Calculated properties

| crystal | symmetry | system | theory | length of the most stretched Ce–O bond at 0% tensile strain [Å] | length of the most stretched Ce–O bond at 1% tensile strain [Å] | length of the most stretched Ce–O bond at 2.5% tensile strain [Å] | length of the most stretched Ce–O bond at 5% tensile strain [Å] | length of the most stretched Ce–O bond at 7.5% tensile strain [Å] | length of the most stretched Ce–O bond at 10% tensile strain [Å] |
|---|---|---|---|---|---|---|---|---|---|
| CeO2 | Fm-3m | fluorite-type structure, in tension along [110], other stresses relaxed | r2SCAN | 2.356 | 2.369 | 2.391 | 2.427 | 2.465 | 2.504 |